Calculated properties

PBEsol predicts that the rock-salt lanthanum arsenide (110) surface (19.7 Å thick) (remark: doubtful: it includes the strain energy of another functional's geometry) has a specific surface energy of 1.21 J/m^2.
PBE gives the (010) surface of CaSb2 [P21/m] (6.4 Å film) a specific surface energy of 0.65 J/m^2.
PET-OMat-S (machine-learned potential) gives the Ti2ZrCN2 (11-20) surface [P3m1, trigonal] (6.2 Å thick) a specific surface energy of 2.61 J/m^2.
PBE gives the (110) facet of NbW2CrP2 (niobium tungsten chromium phosphide) [P4mm, tetragonal] (9.0 Å thick) (remark: doubtful) a specific surface energy of 1.63 J/m^2.
RPBE predicts that the (100) facet of IrCoSi2 (iridium cobalt silicide) [P21, monoclinic] (9.2 Å thick) (remark: doubtful: it includes the strain energy of another functional's geometry) has a specific surface energy of 1.94 J/m^2.
SevenNet-l3i5 (machine-learned potential) gives the Na2LiN3O6 (010) surface [Imm2, orthorhombic] (5.1 Å thick) a specific surface energy of 0.23 J/m^2.
LDA predicts that the (001) facet of AgAl5 intermetallic [P2/m, monoclinic] (6.9 Å thick) has a specific surface energy of 0.96 J/m^2.
PET-OMat-S (machine-learned potential) predicts that the CaFe2PAs (100) surface [I4mm, tetragonal] (7.8 Å thick) has a specific surface energy of 1.42 J/m^2.
AM05 predicts that the (100) facet of LaNi2Ge2 (lanthanum nickel germanide) [I4/mmm, tetragonal] (4.2 Å thick) has a specific surface energy of 1.51 J/m^2.
vdW-DF-C09 gives the hexagonal molybdenum phosphide (11-20) surface (6.4 Å thick) (remark: doubtful: it includes the strain energy of another functional's geometry) a specific surface energy of 2.91 J/m^2.
r2SCAN gives the Ta2BP (11-20) surface [R-3m, rhombohedral] (8.3 Å thick) a specific surface energy of 2.61 J/m^2.
r²SCAN+SOC gives the (100) facet of RuCuAl4 intermetallic [P4/nmm, tetragonal] (4.1 Å thick) (remark: doubtful: it includes the strain energy of another functional's geometry) a specific surface energy of 1.45 J/m^2.
PBE gives the (100) surface of InGaAlSb3 [Imm2] (8.9 Å film) (remark: doubtful: it includes the strain energy of another functional's geometry) a specific surface energy of 0.41 J/m^2.
PBE+D3 gives the corundum-type indium oxide (0001) surface [R-3c, rhombohedral] (9.8 Å thick) (remark: doubtful: it includes the strain energy of another functional's geometry) a specific surface energy of 1.24 J/m^2.
LDA predicts that the (110) surface of V2MnFe [P4/mmm] (4.0 Å film) (remark: doubtful: it includes the strain energy of another functional's geometry) has a specific surface energy of 3.05 J/m^2.
PBE gives the (111) facet of PdMg3 intermetallic [Pm-3m, cubic] (9.6 Å thick) (remark: doubtful: it includes the strain energy of another functional's geometry) a specific surface energy of 0.79 J/m^2.
PW91 gives the orthorhombic indium monosulfide (010) surface (16.0 Å thick) (remark: doubtful: it includes the strain energy of another functional's geometry) a specific surface energy of 0.62 J/m^2.
PBE predicts that the (110) surface of ScTaFe [Fmmm] (9.0 Å film) (remark: doubtful: it includes the strain energy of another functional's geometry) has a specific surface energy of 2.12 J/m^2.
PET-MAD-S 1.6 (machine-learned potential) gives the (010) surface of Pd2SiGe [Pmc21] (12.3 Å film) a specific surface energy of 1.53 J/m^2.
Measurements on InAs (F-43m) find a surface energy of 0.43 J/m² (single crystal, (110) face, indentation). PBE+D3(BJ) predicts that the B1 indium arsenide (001) surface (11.5 Å thick) (remark: doubtful: it includes the strain energy of another functional's geometry) has a specific surface energy of 0.54 J/m^2.
LDA predicts that the (110) surface of Heusler ZrCu2Al [Fm-3m] (4.4 Å film) (remark: doubtful: it includes the strain energy of another functional's geometry) has a specific surface energy of 2.23 J/m^2.
MACE-MPA-0 (machine-learned potential) gives the (010) surface of ZrS2 [P21/c] (6.3 Å film) a specific surface energy of 0.83 J/m^2.
SevenNet-0 (machine-learned potential) gives the (100) facet of NbMo intermetallic [Cmmm, orthorhombic] (6.4 Å thick) a specific surface energy of 2.78 J/m^2.
PET-OMat-S (machine-learned potential) predicts that the (11-20) facet of CdMnS2 (cadmium manganese sulfide) [R3m, rhombohedral] (6.1 Å thick) (remark: not the ground state) has a specific surface energy of 0.43 J/m^2.